DFT results

HfV8W3 (P3m1) | revTPSS | theoretical band gap 0.00 eV
MgAuP (P3m1) | HSE06 | theoretical band gap 0.00 eV
ZrNiAl-type LaPdSn, (10-10) face, 6.6 Å film | HISS | theoretical band gap 0.00 eV
Cd2Zn3S2Se3 (#160), (11-20) face, 8.0 Å film | LDA | theoretical band gap 1.59 eV
PbCdOCl2 (#14) | PBEsol | theoretical band gap 3.24 eV
ThIrAl (#189), (10-10) face, 18.5 Å film | MS0 | theoretical band gap 0.00 eV
fluorite-type UN2, (111) face, 15.1 Å film | HSE06 | theoretical band gap 1.54 eV
CdZnGe2As4 (#82) | HSE06 | theoretical band gap 0.76 eV
Ag3InP2O8 (C2/m) | vdW-DF2 | theoretical band gap 1.44 eV
CaNiRuGe2 (#119), (100) face, 4.0 Å film | r²SCAN+rVV10 | theoretical band gap 0.00 eV
Mg2NbPd3 (#123), (110) face, 8.2 Å film | SG4 | theoretical band gap 0.00 eV
Nb6PtAl (Pm-3) | N12-SX | theoretical band gap 0.00 eV
TaPt3Ni (#15), (001) face, 8.9 Å film | HSE12s | theoretical band gap 0.00 eV
CoPt2O6 (#162), (10-10) face, 13.2 Å film | HISS (remark: doubtful) | theoretical band gap 0.52 eV
Ta3NbS10 (#1) | PBEsol | theoretical band gap 0.27 eV
GdTaO4 (P2/c) | HISS (remark: doubtful: the k-points may have missed a band edge, or a crossing of bands) | theoretical band gap 6.48 eV
Zn4Te3S (#215) | HSE06 | theoretical band gap 2.04 eV
MgGa2 (I4/mmm), (110) surface, 4.3 Å film | HSE06 | theoretical band gap 0.00 eV
IrNi3B2 (C2/m), (110) surface, 10.1 Å film | HSE06 | theoretical band gap 0.00 eV
Co2AsTe2 (#194), 2D sheet, 1 layer | HSE06+D3(BJ) | theoretical band gap 0.00 eV
Y2V2O7 (#12), (110) face, 16.0 Å film | PBEsol | theoretical band gap 0.15 eV
RhPd4Zn5 (#123), (101) face, 8.9 Å film | HISS | theoretical band gap 0.00 eV
Ru3Ir (#194), (10-10) face, 9.3 Å film | HISS | theoretical band gap 0.00 eV
ZrTa2Al4 (I4/mmm), (101) surface, 4.2 Å film | LDA | theoretical band gap 0.00 eV
Er2Zr2O7 (#12) | DD-RSH-CAM | theoretical band gap 7.04 eV
Ag3Cu (#166), (11-20) face, 12.7 Å film | r2SCAN | theoretical band gap 0.00 eV
FeCr2Se4 (#12), (010) face, 9.0 Å film | HSE06 | theoretical band gap 0.58 eV
Sc4Te5Se (#5) | AM05 | theoretical band gap 0.46 eV
La4Zn3Ga (#166), (11-20) face, 10.4 Å film | PBEsol | theoretical band gap 0.00 eV
Mg6Sn5Bi (#71) | HSE06 | theoretical band gap 0.00 eV
SrMg2P2O8 (#147), (10-11) face, 3.9 Å film | rMS-RPBEl | theoretical band gap 4.58 eV
Te2As2S (#166), 2D sheet, 2 layers | vdW-DF-cx | theoretical band gap 0.75 eV